Calculated properties

With r²SCAN+rVV10, we obtain for the reaction C2H5O* + H2O → EtOH + OH* at a full inhibitor layer of ethanol (bound by EtOH + OH* → C2H5O* + H2O; 5.9 per nm²) on amorphous HfO₂ with 6.7×10¹⁴ OH/cm² (1.19 nm² supercell) (remark: one patch of a glass that a learned potential made; the reference surface relaxed to a lower form) an O-Hf distance of the bond formed in the reaction, in the product geometry of 2.00 angstrom.